Computed values

Compound  Space group  System  Method  Remark  Result
CsLiTeCl<sub>6</sub>  P312  (11-20) face, film thickness 6.6 Å  HSE06  -  theoretical electronic band gap 2.69 eV
W2Ir9Pt  P4/mmm  neutral Ir vacancy (site 1 of 4), 48-atom cell  PBEsol  -  DOS near E<sub>F</sub> (about ±0.4 eV) 0.690 states/eV per atom
MgCd<sub>2</sub>Hg<sub>4</sub>Te<sub>7</sub>  P1  indium substituting for cadmium (site 2 of 2), sublattice concentration 1/4  SCAN+rVV10  doubtful: it includes the strain energy of another functional's geometry  ΔE<sub>sub</sub> 0.60 eV
MgCd3Se3Te  P3m1  -  PBEsol  -  CBM effective mass 0.08 m_e